cleavage of free Re(OH)3⁺ into Re(OH)2 and OH with the charge remaining on Re(OH)2 / ωB97M-V//ωB97X-D3(BJ) (remark: not checked against measurements; includes a large, rough spin-orbit shift; a ground state's spin is unsure) / dissociation energy D_0: 4.04 eV
the gas-phase dissociation Mo(CO)(PH3)⁺ → Mo(CO) + PH3⁺ / ωB97M-V//ωB97X-D3(BJ) (remark: not checked against measurements) / dissociation energy D_0: 5.26 eV
the gas-phase dissociation Ni(PF3)4⁻ → Ni(PF3)3 + PF3⁻ / ωB97M-V//ωB97X-D3(BJ) (remark: not checked against measurements) / dissociation energy D_0: 2.39 eV
the gas-phase dissociation SiMeEt⁺ → SiMe + C2H5⁺ / ωB97M-V//ωB97X-D3(BJ) (remark: not checked against measurements) / dissociation energy D_0: 3.40 eV
gas-phase dissociation BMeEt⁺ → BMe + C2H5⁺ / ωB97M-V//ωB97X-D3(BJ) (remark: not checked against measurements) / dissociation energy D_0: 5.15 eV
gas-phase dissociation ScCl2(OiPr)⁻ → ScCl(OiPr) + Cl⁻ / ωB97M-V//ωB97X-D3(BJ) (remark: not checked against measurements) / dissociation energy D_0: 2.90 eV
dissociation of gaseous ZrO(OH)⁻ into ZrO⁻ and OH / ωB97M-V//ωB97X-D3(BJ) (remark: not checked against measurements) / dissociation energy D_0: 5.20 eV
the gas-phase dissociation AlBrI2⁻ → AlBrI⁻ + I / ωB97M-V//ωB97X-D3(BJ) (remark: not checked against measurements) / dissociation energy D_0: 2.28 eV
gas-phase dissociation ZnCl(hfac)⁻ → Zn(hfac) + Cl⁻, hfac: hexafluoroacetylacetonato / ωB97M-V//ωB97X-D3(BJ) (remark: not checked against measurements) / dissociation energy D_0: 3.12 eV
gas-phase dissociation SiMe2(OMe)⁻ → SiMe2 + OCH3⁻ / ωB97M-V//ωB97X-D3(BJ) (remark: not checked against measurements) / dissociation energy D_0: 3.16 eV
gas-phase dissociation GaF3(CO)⁺ (in loosely held pieces) → GaF3 + CO⁺ / ωB97M-V//ωB97X-D3(BJ) (remark: not checked against measurements; DFT may falsely share the charge between the ion's pieces) / dissociation energy D_0: 2.28 eV
gas-phase dissociation 1,3-C4F6⁺ → CF2CFCCF2⁺ + F, parent molecule: hexafluoro-1,3-butadiene / ωB97M-V//ωB97X-D3(BJ) (remark: not checked against measurements) / dissociation energy D_0: 3.97 eV